Calculated properties

Crystal; Functional; Dipole moment [D]; HOMO energy [eV]; Calculated HOMO-LUMO gap [eV]; Zero-point energy [kJ/mol]; Standard entropy at 298 K [J/(mol K)]; Harmonic wavenumber of the strongest infrared band [cm-1]
gaseous Ge(OiPr)4; PBE0-D3(BJ); 0.02; -7.81; 7.57; 1035.5; 668; 1008